Computed values

Compound  Space group  System  Functional  Remark  Result
CdS3Sr2  Immm, #71  -  r2SCAN+D3(BJ)  -  minimum optical phonon frequency ω_min at the Γ point (imaginary modes negative) -53.19 1/cm; mean high-frequency relative permittivity 5.250; mean long-wavelength refractive index 2.291
Cd2Hg2SeTe3  R3m  -  optB86b-vdW  doubtful: it includes the strain energy of another functional's geometry  ΔHf -0.25 eV/atom
LaNi2P2  I4/mmm, #139  at 6 GPa  hybrid DFT (HSE06)  -  minimum optical phonon frequency ω_min at the Γ point (imaginary modes negative) 124.5 1/cm
Si4TaZr5  P4/m, #83  -  r2SCAN+SOC  -  ΔHf -0.90 eV/atom
ZrSe2  R-3m  -  rVV10  -  minimum optical phonon frequency ω_min at the Γ point (imaginary modes negative) 90.62 1/cm
CoIrMoW  Pmmm, #47  -1.2% biaxial strain in the (001) plane  DFT (r2SCAN)  -  a 3.752 Å; lattice parameter b 3.760 Å; c lattice constant 3.874 Å; volumetric mass density 16.14 g/cc; nearest-neighbor distance averaged over all atoms 2.656 Å; shortest bond length from Co to its first coordination sphere 2.656 Å
O4PtSe  I-4, #82  -  DFT (r2SCAN)  doubtful: two programs disagree under PBEsol  isotropic average of the lattice thermal conductivity tensor at 300 K 14.87 W/mK; phonon thermal conductivity perpendicular to the c-axis at 300 K 19.73 W/mK; c-axis lattice thermal conductivity at 300 K 5.146 W/mK; mean κ_lat of the monoisotopic crystal at T = 300 K 14.97 W/mK
Hf4Pt3NiGe4  R3m  -  PET-OMat-S (machine-learned potential)  -  bulk modulus B 147 GPa
K2Se3Sn  P-1, #2  -  DFT (PBEsol)  -  mean atomic volume 32.8 A^3/atom
C4Si2TaW  P3m1, #156  -  SG4  -  DOS within ~0.2 eV of EF 0.300 states/eV per atom
O4PtSr2  Cmmm, #65  -  DFT (PBEsol)  doubtful  static dielectric constant 10.8
CuFe2RuSi4Sr2  C222, #21  -  MACE-MPA-0 (machine-learned potential)  -  bulk modulus B 74 GPa